1. Y4Sb2AsSe (P2/m): r2SCAN+rVV10 shortest Y–As distance 2.91 Å, shortest Y–Se distance 2.96 Å, shortest Y–Sb distance 3.02 Å